DFT results

SnSSe (P3m1), -1.2% biaxial strain in the (0001) plane by r2SCAN+D3(BJ) → out-of-plane strain normal to (0001) 0.935 %